Simulation summary

Ge25Sb18S57 glass by r²SCAN+rVV10 (remark: a learned potential made the glass) -> harmonic c_V at 100 K 0.244 J g⁻¹ K⁻¹, harmonic c_V at 150 K 0.311 J g⁻¹ K⁻¹, harmonic c_V at 200 K 0.351 J g⁻¹ K⁻¹, harmonic c_V at 250 K 0.374 J g⁻¹ K⁻¹, harmonic c_V at 300 K 0.389 J g⁻¹ K⁻¹, harmonic c_V at 400 K 0.404 J g⁻¹ K⁻¹
amorphous Hf50W27La23 oxide by r²SCAN+rVV10 (remark: a learned potential made the glass; this method failed its lab check; its conductivities tend to be low) -> Allen-Feldman thermal conductivity at 100 K 0.355 W/mK, Allen-Feldman thermal conductivity at 150 K 0.469 W/mK, Allen-Feldman thermal conductivity at 200 K 0.553 W/mK, Allen-Feldman thermal conductivity at 250 K 0.614 W/mK, Allen-Feldman thermal conductivity at 400 K 0.715 W/mK, Allen-Feldman thermal conductivity at 500 K 0.748 W/mK
Si0.75Sc0.25O0.938N0.625 glass by a learned potential -> mass per unit volume 2.934 g/cm³, atomic number density 80.766 atoms/nm³, cation coordination number (average) 4.402
amorphous Ge35As24Te28Se13 by r²SCAN+rVV10 (remark: a learned potential made the glass) -> density (d) 5.095 g/cm³, Young modulus 27.865 GPa, average CN 2.930, average bond length d_avg 2.544 Å, ΔE_form 0.024 eV per atom
Ge26Ga8Te66 glass by r²SCAN+rVV10 (remark: a learned potential made the glass; this method failed its lab check; its conductivities tend to be low) -> Allen-Feldman thermal conductivity at 100 K 0.123 W/mK, Allen-Feldman thermal conductivity at 150 K 0.128 W/mK, Allen-Feldman thermal conductivity at 200 K 0.130 W/mK, Allen-Feldman thermal conductivity at 250 K 0.131 W/mK, Allen-Feldman thermal conductivity at 400 K 0.132 W/mK, Allen-Feldman thermal conductivity at 500 K 0.132 W/mK
As11Ge11Se62Te16 glass by r²SCAN+rVV10 (remark: a learned potential made the glass; this method failed its lab check; its conductivities tend to be low) -> Allen-Feldman thermal conductivity at 100 K 0.126 W/mK, Allen-Feldman thermal conductivity at 150 K 0.132 W/mK, Allen-Feldman thermal conductivity at 200 K 0.134 W/mK, Allen-Feldman thermal conductivity at 250 K 0.136 W/mK, Allen-Feldman thermal conductivity at 400 K 0.137 W/mK, Allen-Feldman thermal conductivity at 500 K 0.138 W/mK
amorphous Si76Al24 oxynitride with 16% N by r²SCAN+rVV10 (remark: a learned potential made the glass) -> harmonic c_V at 100 K 0.237 J g⁻¹ K⁻¹, harmonic c_V at 150 K 0.394 J g⁻¹ K⁻¹, harmonic c_V at 200 K 0.528 J g⁻¹ K⁻¹, harmonic c_V at 250 K 0.642 J g⁻¹ K⁻¹, harmonic c_V at 300 K 0.738 J g⁻¹ K⁻¹, harmonic c_V at 400 K 0.881 J g⁻¹ K⁻¹
amorphous Y2O3, interstitial C by DFT-HSE06 (remark: this method missed its lab check; a learned potential made the glass; often inside a band) -> standard deviation of the site distribution of vertical levels for the +2 to +3 transition, referenced to the valence band top 0.16 eV, standard deviation of the site distribution of vertical levels for the +1 to 0 transition, referenced to the valence band top 0.29 eV
Si0.85Mg0.15O1.255N0.396 glass by a learned potential -> mass per unit volume 2.534 g/cm³, atomic number density 76.134 atoms/nm³, cation coordination number (average) 4.093
Mo72Ni28 glass by DFT-r2SCAN (remark: a learned potential made the glass) -> mass per unit volume 9.84 g/cm³
59.7ZnO–29.8MgO–10.5Al2O3 glass (mol%) by r²SCAN+rVV10 (remark: a learned potential made the glass) -> mean Born effective charge (BEC) on aluminum atoms 2.61 e, mean Born effective charge (BEC) on magnesium atoms 1.99 e, mean Born effective charge (BEC) on oxygen atoms -1.93 e, mean Born effective charge (BEC) on zinc atoms 2.00 e
50Al2O3–19.5P2O5–30.5SiO2 glass (mol%) by r²SCAN+rVV10 (remark: a learned potential made the glass) -> mass per unit volume 2.73 g/cm³
Sb38Te46Se16 glass by r²SCAN with HSE06's shift (remark: a learned potential made the glass) -> refractive index (1550 nm) 4.602
Fe65Ni19B16 glass by DFT-r2SCAN (remark: a learned potential made the glass) -> harmonic c_V at 500 K 0.481 J g⁻¹ K⁻¹, harmonic c_V at 600 K 0.489 J g⁻¹ K⁻¹
Ge33.33O66.67 glass, Mn_Ge defect, averaged over sites by DFT-HSE06 (remark: this method missed its lab check; a learned potential made the glass; only 2 of 6 sites gave a value) -> vertical transition level (-1 → -2) relative to the valence band maximum 6.27 eV, energy separation from the vertical -1 → -2 level up to the conduction band edge -1.09 eV
86SiO2–14TiO2 glass (mol%) by r²SCAN+rVV10 (remark: a learned potential made the glass; the cells have voids; this method failed its lab check; its conductivities tend to be low) -> Allen-Feldman thermal conductivity at 600 K 1.09 W/mK